[r2SCAN] Rb3NbF7 (Cm): hole mass (along b) = 48 m_e
[r2SCAN] Sc4Ni2Sn5 (P2/m): permittivity at 633 nm (ε1) = -4.7, permittivity at 633 nm (ε2) = 25
[r2SCAN] rhombohedral KTbO₂ (R-3m, rhombohedral): field gradient Vzz (K) = -3.84 ×10²¹ V/m², field gradient's asymmetry (K) = 0.00, quadrupole coupling size (K) = 5.60 MHz, highest NQR line (K) = 2.80 MHz, field gradient Vzz (O) = 0.38 ×10²¹ V/m², field gradient's asymmetry (O) = 0.00
[r2SCAN+U+rVV10] RbCuMnBr6 (C2): net moment = 0.56 μB per atom